calcium aluminum oxide Ca$_2$Al$_2$O$_5$ (Ima2, No. 46), $\mathrm{Sr_{Ca}}$ center, 1 in every 8 substituted
functional: AM05
remark: doubtful: it includes the strain energy of another functional's geometry
substitution energy: 0.41 eV

strontium platinum phosphide SrPt$_3$P (C2/m, No. 12), $\mathrm{La_{Sr}}$ center, 1 in every 6 substituted
functional: r2SCAN+rVV10+SOC
remark: doubtful: it includes the strain energy of another functional's geometry
substitution energy: -1.20 eV